DFT results

1. bulk hexagonal (wurtzite) Al₀.₈₆B₀.₁₄N, ordered alloy with zigzag chains of the rarer cation, stress-free: PBEsol on r2SCAN+rVV10 geometries (remark: not checked against measurements) optical permittivity normal to (0001) 4.79